First-principles data

r²SCAN+U gives Na3FeO4 [Pmn21] a calculated electronic band gap of 1.06 eV.
r2SCAN meta-GGA predicts that Ag1 Cs1 F4 [P-62m, No. 189] has a calculated electronic band gap of 0.42 eV.
HSE06 hybrid DFT gives Al1 Ba6 Ho3 O12 [P2/c, No. 13] (remark: 4f levels left out) a calculated electronic band gap of 4.75 eV.
HSE06 hybrid DFT gives CdAl2SeS3 [Pc] a calculated electronic band gap of 3.76 eV.
r²SCAN+U gives Fe1 La2 Mg1 O6 [P2_1/c, No. 14] a calculated electronic band gap of 0.87 eV.
r2SCAN meta-GGA gives MnSnF6 [R-3] a calculated electronic band gap of 2.20 eV.
HSE06 hybrid DFT gives Br6 Cs1 Mn1 W1 [F-43m, No. 216] a calculated electronic band gap of 1.92 eV.
HSE06 hybrid DFT gives Na1 Rb1 Te1 [Pbca, No. 61] a calculated electronic band gap of 2.62 eV.